At the r2SCAN+rVV10 level, the reaction As-As + H2 → As-H + H-As of one molecule with one As-As bond in amorphous As2Se3 (at one 2.54 Å bond picked as typical, with the attacked As bonded to 2 Se and 1 As, and the leaving As to 2 Se and 1 As at angles of 86° and 96° to the bond, with the molecule beside it, before it reacts) (remark: a learned potential made the glass) shows a distance from the attacked As to the leaving As of 2.53 Å, a distance from the attacked As to the molecule's attacking H of 4.46 Å, a distance from the molecule's attacking H to the transferred H of 0.75 Å and a distance from the leaving As to the transferred H of 3.03 Å.